{"formula": "Ca7BeTi8Te8O48", "sg": "P312", "xc": "HSEsol", "net moment [μB per atom]": 0.00}